Simulation summary

the insertion channel of the gas-phase SiF<sub>2</sub> + SiCl(CH<sub>3</sub>)<sub>3</sub> reaction leading to CH<sub>3</sub>Si(CH<sub>3</sub>)<sub>2</sub>SiClF<sub>2</sub> was studied in PW6B95-D3(BJ)//ωB97X-D3(BJ) (remark: the same calculation in ωB97M-V missed its lab check on activation energies), where its activation enthalpy at 298 K (from separated reactants, singlet path) equals 56.7 kJ/mol.
the protonolysis reaction AlH(CH<sub>3</sub>)<sub>2</sub> + (CH<sub>3</sub>)<sub>3</sub>CNH<sub>2</sub> → Al((CH<sub>3</sub>)<sub>3</sub>CNH)(CH<sub>3</sub>)<sub>2</sub> + H<sub>2</sub> in the gas phase was studied in CCSD(T)//ωB97X-D3(BJ) (remark: the same calculation in ωB97M-V missed its lab check on activation energies), where its activation enthalpy at 298 K (from separated reactants, singlet path) equals 1.9 kJ/mol.
Within PBE0-D3(BJ)//ωB97X-D3(BJ), the protonolysis reaction Zr(CH<sub>3</sub>O)Cl<sub>3</sub>(g) + CH<sub>3</sub>OH(g) → Zr(CH<sub>3</sub>O)<sub>2</sub>Cl<sub>2</sub>(g) + HCl(g) (remark: the same calculation in ωB97M-V missed its lab check on activation energies; the saddle lies below the separated products) is found to have an activation enthalpy at 298 K (from separated reactants, singlet path) of 3.7 kJ/mol.
the gas-phase oxidative addition RhH(CO)3 + CH3OH → RhH2(CH3O)(CO)3 was studied in PW6B95-D3(BJ)//ωB97X-D3(BJ) (remark: the same calculation in ωB97M-V missed its lab check on activation energies), where its activation enthalpy at 298 K (from separated reactants, singlet path) equals 161.6 kJ/mol.
Within PBE0-D3(BJ)//ωB97X-D3(BJ), the gas-phase oxygen transfer NbHCp2 + N2O → NbH(O)Cp2 + N2 (remark: the same calculation in ωB97M-V missed its lab check on activation energies; a far lower saddle may exist) is found to have an activation enthalpy at 298 K (from separated reactants, singlet path) of -39.5 kJ/mol.